Calculations on SnO on HfNCl with r2SCAN+rVV10 with HSE06 band edges yield a barrier height for electrons going from HfNCl to SnO of 1.95 eV.
With r2SCAN+rVV10 with HSE06 band edges, we obtain for the CdCl2/MoS2 vdW heterojunction a barrier height for electrons going from MoS2 to CdCl2 of 0.636 eV.
Calculations on the WS2/HfS2 vdW heterojunction with r2SCAN+rVV10 with HSE06 band edges yield a barrier height for electrons going from HfS2 to WS2 of 1.06 eV.
With r2SCAN+rVV10 with HSE06 band edges, we obtain for the MoxW1−xSe2 (x = 0.75)/HfSe2 vdW heterojunction a barrier height for electrons going from HfSe2 to Mo0.75W0.25Se2 of 0.962 eV.